First-principles data

formula & space group & system & method & remark & result \\
\hline
WS$_{2}$ (6L, AbA-BcB-AbA-BcB-CaC-BcB) & - & registry given bottom first, anions in caps & HSE06 on r²SCAN+rVV10 geometries & not checked against measurements & vacuum-aligned VBM at Γ (upper-side vacuum) -5.507 eV; layer 1 contribution to the VBM (layers counted from the bottom) 2 %; layer 2 contribution to the VBM (layers counted from the bottom) 9 %; layer 3 contribution to the VBM (layers counted from the bottom) 20 %; layer 4 contribution to the VBM (layers counted from the bottom) 33 %; layer 5 contribution to the VBM (layers counted from the bottom) 30 % \\
gas-phase conversion of WCl$_{6}$ to W(PH$_{2}$)Cl$_{5}$ via protonolysis by PH$_{3}$ with release of HCl & - & - & transition-state theory with Eckart tunneling on PBE0-D3(BJ)//ωB97X-D3(BJ) & the same calculation in ωB97M-V missed its lab check on rates & log₁₀[k$_{∞}$(100 °C)/(cm³ molec⁻¹ s⁻¹)] -29.2; log₁₀[k$_{∞}$(200 °C)/(cm³ molec⁻¹ s⁻¹)] -25.8; log₁₀[k$_{∞}$(300 °C)/(cm³ molec⁻¹ s⁻¹)] -23.4; log₁₀[k$_{∞}$(400 °C)/(cm³ molec⁻¹ s⁻¹)] -21.8 \\
gas-phase reaction between SnCl$_{2}$ and CH$_{3}$ yielding SnCl and CH$_{3}$Cl by abstraction & - & - & transition-state theory with Eckart tunneling on CCSD(T)//ωB97X-D3(BJ) & this method's rates of abstraction were about tenfold off measurements; a large T1 diagnostic; its basis overbinds saddles with such heavy atoms, so the barrier is probably too low & log₁₀[k$_{∞}$(100 °C)/(cm³ molec⁻¹ s⁻¹)] -23.5; log₁₀[k$_{∞}$(200 °C)/(cm³ molec⁻¹ s⁻¹)] -21.2; log₁₀[k$_{∞}$(300 °C)/(cm³ molec⁻¹ s⁻¹)] -19.7; log₁₀[k$_{∞}$(400 °C)/(cm³ molec⁻¹ s⁻¹)] -18.6 \\
4H-SiC & P6$_{3}$mc & Be dopant on a Si site paired with a Ti dopant on a Si site (Be$_\text{Si}$–Ti$_\text{Si}$), 4H polytype, charge 0, spin 1, on the hexagonal site of Si and the quasi-cubic site of Si, about Cs symmetry, nucleus: C with 1 Be at 1.79 Å, 2 Si at 1.85 Å and 1 Ti at 2.01 Å, 3.03 Å from the atom with the most spin & r²SCAN on HSE06 geometries & in a test radical the isotropic part was over 25% off the all-electron value & carbon-13 contact hyperfine coupling 25.9 MHz; anisotropic ¹³C HFC A$_{aniso}$ (A∥ = A$_{iso}$ + 2A_aniso) 11.8 MHz \\
fragmentation of an isolated MoCl$_{5}$(NiPr$_{2}$) molecule into MoCl$_{5}$⁻ and NiPr$_{2}$ upon electron attachment & - & - & ωB97M-V//ωB97X-D3(BJ) & not checked against measurements; far from the other functionals; spin-contaminated & 0 K thermochemical limit for the reaction -3.31 eV \\
adsorption system BOC(CH$_{3}$)(CHC(CH$_{3}$)(O)) on iridium (100) & - & - & rev-vdW-DF2 & this method missed its lab check & ΔE$_{form}$ (ref. BH$_{3}$(g), H$_{2}$O(g), CH$_{4}$(g), H$_{2}$(g)) 0.95 eV \\
monoclinic ZrO$_{2}$ & P2$_{1}$/c & Cd dopant on a Zr site (Cd$_\text{Zr}$), spin magnetic moments of 0 and 1 μB in charge states 0 and -1, respectively & HISS & a lower electronic state was found; one charge is never the lowest (negative U); such values missed their lab check & lattice relaxation energy in charge state 0, starting from the relaxed structure of charge state -1 3.34 eV \\
trigonal SiO$_{2}$ & P3$_{1}$21 & brittle cleavage parallel to the (01-11) crystallographic plane, α-quartz type, cleaved between atomic layers 0.94 Å apart, both surfaces O-terminated & r²SCAN+rVV10 on r²SCAN geometries & not checked against measurements; the indices depend on the axes' setting, which may be turned 180° about c from the usual one & ideal work of separation W$_{sep}$ to create two unrelaxed surfaces 6.04 J m⁻²; ideal cleavage strength (rigid separation, estimated at the opening where the r2SCAN stress peaks) 46.1 GPa \\